Computed values

r2SCAN on HSE06 geometries gives the C-Sc pair (Cᵢ–Sc_{Si}) in 4H-SiC (4H polytype, charge 0, spin 1/2, on the quasi-cubic site of Si, about Cs symmetry, nucleus: C with 1 C at 1.29 Å, 2 Si at 1.86 Å and 1 Sc at 2.34 Å, with the most spin) (remark: in a test radical the isotropic part was over 25% off the all-electron value) an A_iso(¹³C) of 59.6 MHz and a b(¹³C) (where A∥ = a + 2b) of 31.0 MHz. DD-PBE0 on HSE06 geometries gives the Sn-Mg pair (Sn_{C}–Mg_{C}) in C (space group Fd3̄m, #227) (charge +1, spin 1/2, about Cs symmetry, nucleus: C with 3 C at 1.49 to 1.61 Å, 1 Mg at 1.85 Å and 1 Sn at 2.31 Å, 3.09 Å from the atom with the most spin) an A_iso(¹³C) of -9.88 MHz, a b(¹³C) (where A∥ = a + 2b) of -1.40 MHz and an atomic spin population (Voronoi partitioning) of -0.011 electrons.